First-principles data

With r²SCAN, we obtain for La2CuIn in P4/mmm an energy of formation of -0.36 eV/atom.

With r²SCAN+rVV10, we obtain for Ti(N3)Cl3 in P-1 a nearest neighbours (N–N) of 1.13 Å, a nearest neighbours (Ti–N) of 2.06 Å and a nearest neighbours (Ti–Cl) of 2.19 Å.

With r²SCAN, we obtain for CrPt9Zn2 in P4/mmm a field gradient Vzz (Cr) of 1.98 ×10²¹ V/m², a field gradient's asymmetry (Cr) of 0.24, a quadrupole coupling size (Cr) of 7.18 MHz, a highest NQR line (Cr) of 3.62 MHz, a field gradient Vzz (Zn) of 0.12 ×10²¹ V/m² and a field gradient's asymmetry (Zn) of 0.59.

Calculations on Pd2Cu2Ag2Au in C2/m with r²SCAN yield a nearest neighbours (Cu–Ag) of 2.70 Å, a nearest neighbours (Pd–Cu) of 2.71 Å and a nearest neighbours (Pd–Au) of 2.75 Å.

Calculations on C10H7F2N3O in P-1 with r²SCAN+rVV10 yield an electron mass (at 16° from the normal to the bc plane) of 39 m_e.

Calculations on YMgFe in C2/m with r²SCAN yield a nearest neighbours (Fe–Fe) of 2.36 Å, a nearest neighbours (Mg–Fe) of 2.70 Å and a nearest neighbours (Y–Fe) of 2.92 Å.

Calculations on HgCdTeS in R3m with r²SCAN+rVV10 yield a quadrupole coupling size (S) of 0.599 MHz and a highest NQR line (S) of 0.299 MHz.

Calculations on BaYAuTe2S in Cmcm with r²SCAN+rVV10 yield an electrons per atom (filled shells, Ba 5p) of 6.0, a band centre from the valence band top (filled shells, Ba 5p) of -13.44 eV, an electrons per atom (filled shells, Y 4d) of 1.9, an electrons per atom (filled shells, Au 5d) of 9.7, a band centre from the valence band top (filled shells, Au 5d) of -4.15 eV and an electrons per atom (filled shells, Te 5s) of 1.8.

With r²SCAN, we obtain for the 193Ir Mössbauer spectrum of Ba2IrPd3Sn4 in P-4m2 an isomer shift against Ir metal (Ir) of -0.10 mm/s.

Calculations on YMgPd4Sn2 in R-3m with r²SCAN yield a states at Fermi level with spin-orbit coupling of 0.38 per eV per atom.

With r²SCAN, we obtain for BaAu4In6 in P-6m2 a volume of 23.5 Å³/atom.

With r²SCAN, we obtain for ordered SnAs0.8P0.2 in I4/mmm an electrons per atom (filled shells, Sn 5s) of 1.6, a band centre from the Fermi level (filled shells, Sn 5s) of -6.84 eV, an electrons per atom (filled shells, Sn 5p) of 2.1, an electrons per atom (filled shells, As 4s) of 1.7, a band centre from the Fermi level (filled shells, As 4s) of -10.86 eV and an electrons per atom (filled shells, As 4p) of 3.6.

With r²SCAN, we obtain for LaCoN in P4_2/mmc a net moment of 0.00 μB/atom.

Calculations on Fe5Co in P4/mmm with r²SCAN yield a resistivity times mean free path along worst axis of 11.5 ×10⁻¹⁶ Ω m² and a spin polarisation of current of 57 %.

With r²SCAN, we obtain for Hf3SiC2 in P63/mmc a shear modulus of 137 GPa, a Young's modulus of 332 GPa, a Poisson ratio of 0.21, a density of 11.2 g/cm³, a hydrostatic bulk modulus of 190 GPa and a universal anisotropy index of 0.05.

Calculations on LiMn(HPO4)2 in P2_12_12 with r²SCAN+U shifted to the HSE06 gap yield a refractive index at 589 nm (along a) of 1.80, a refractive index at 589 nm (along b) of 1.69 and a refractive index at 589 nm (along c) of 1.85.

Calculations on WMnB in C2/m with r²SCAN yield a sizes of spin moments (with spin-orbit coupling, W) of 0.20 μB and a sizes of spin moments (with spin-orbit coupling, Mn) of 2.58 μB.

Calculations on Pm2TbHoN4 in P2/m with r²SCAN yield a hole mass (along b) of 0.46 m_e, a hole mass (at 3° from a) of 0.48 m_e and a hole mass (at 3° from the normal to the ab plane) of 0.50 m_e.

With r²SCAN, we obtain for Ca3IrZn in P2_1/c an energy of formation of -0.31 eV/atom.

Calculations on Sc2HfVO6 in R3 with r²SCAN+U yield a mean Bader charge (Sc) of 2.08 e, a mean Bader charge (Hf) of 2.66 e, a mean Bader charge (V) of 1.57 e and a mean Bader charge (O) of -1.40 e.

Calculations on Ba8RhAu2Ga in Cmmm with r²SCAN yield a field gradient Vzz (Rh) of -1.60 ×10²¹ V/m², a field gradient's asymmetry (Rh) of 0.74, a field gradient Vzz (Ga) of -6.05 ×10²¹ V/m², a field gradient's asymmetry (Ga) of 1, a quadrupole coupling size (Ga) of 25.0 MHz and a highest NQR line (Ga) of 14.4 MHz.

Calculations on Cs2PdH2 in I4/mmm with HSE06 yield a calculated least direct gap of 2.11 eV and a calculated band gap with spin-orbit coupling of 2.04 eV.

Calculations on HfPd4Al5 in P4/mmm with r²SCAN yield a permittivity at 633 nm (ε1) of -5.8 and a permittivity at 633 nm (ε2) of 12.

Calculations on Mg2MnO4 in Cmmm with r²SCAN+U yield an electron density of states mass of 3.5 m_e, an effective density of conduction states at 300 K of 1.7e+20 per cm³, a distance to the next conduction band of its spin of 0.53 eV, a hole mass of 4.8 m_e, a hole density of states mass of 10 m_e and an effective density of valence states at 300 K of 8e+20 per cm³.